{"formula": "2H-WS₂", "case": "sulfur–tungsten divacancy (Vac_S–Vac_W), 2H polytype, at the measured lattice, charge 0, atom: S with 2 W at 2.35 to 2.37 Å and 1 S at 3.04 Å, 2.5 Å from the defect", "xc": "r2SCAN", "Bader charge of S (ground state) [e]": -0.61, "change in the Bader charge of S (from the perfect crystal) [e]": 0.07}
{"formula": "coherently strained In₀.₅Al₀.₅As on In₀.₅Ga₀.₅As(001)", "case": "In atom (bonded to 4 As at 2.62 Å; 6.6 Å into the In0.5Al0.5As from the interface) in a stack", "xc": "HSE06", "remark": "one small model of the interface; the alloy is an ordered stand-in", "intrinsic-atomic-orbital (IAO) charge of In (ground state) [e]": 0.25}
{"formula": "4H-SiC", "sg": "P6₃mc", "case": "gallium incorporated on the silicon sublattice, in its lowest form at each charge", "xc": "DD-r²SCAN", "remark": "not checked against measurements", "lowest principal value of the elastic dipole (positive if it expands the crystal) (charge -1, Fermi level at the valence band top) [eV]": 5.2, "middle principal value of the elastic dipole (positive if it expands the crystal) (charge -1, Fermi level at the valence band top) [eV]": 5.2, "highest principal value of the elastic dipole (positive if it expands the crystal) (charge -1, Fermi level at the valence band top) [eV]": 9.2}
{"formula": "HfO2/SiO2 on Si(001) (model 2)", "case": "Si atom (bonded to 3 Si at 2.37 to 2.42 Å; 0.0 Å from the defect's centre; 0.3 Å into the Si from the Si/SiO2 interface at the channel's lower face) at a Si dangling bond (backed by three Si) (charge -1; 0.3 Å into the Si from the Si/SiO2 interface at the channel's lower face) in a stack", "xc": "PBEsol ΔSCF on HSE06 geometries", "remark": "atoms' shifts narrowly missed their lab check; one small model of the interface; the frozen core made Si's shifts 12% too large in test molecules", "core-level Si 2p binding-energy shift (relative to the mean line inside the Si without the defect) [eV]": -1.22, "initial-state part of the Si 2p shift (relative to the mean line inside the Si without the defect) [eV]": -1.15, "final-state (screening) part of the Si 2p shift (relative to the mean line inside the Si without the defect) [eV]": -0.07}
{"formula": "gaseous Ru(CNMe)⁺", "case": "quartet, cation of: (methyl isocyanide)ruthenium", "xc": "ωB97X-D3(BJ)", "zero-point energy [eV]": 1.297, "lowest harmonic wavenumber [cm-1]": 148, "highest harmonic wavenumber [cm-1]": 3194}
{"formula": "first intermediate in the aqueous cleavage of the Si-O bond of Si(OH)-O at a corner of the cage Si4O6, whose other corners bear H (a cluster model of SiO2) by water", "case": "3 further explicit waters, in pure water, associative path; at this point: adduct", "xc": "B3LYP-D4/C-PCM", "Si-O distance (bond to the leaving group) [Å]": 1.690}
{"formula": "polar orthorhombic (Pca21) ZrO2 with Si on 6.25% of the cation sites and uncompensated vacancies on 3.12% of the O sites", "case": "stress-free, one quasi-random Zr30Si2O62 cell", "xc": "r²SCAN+rVV10", "mean Born effective charge of Si [e]": 3.59, "mean Born effective charge of Zr [e]": 5.26, "mean Born effective charge of O [e]": -2.66}
{"formula": "gas-phase dissociative ionization e⁻ + BMe2(NEt2) → BMe2⁺ + NEt2 + 2 e⁻", "xc": "ωB97M-V//ωB97X-D3(BJ)", "remark": "not checked against measurements", "thermochemical threshold energy at 0 K [eV]": 11.17}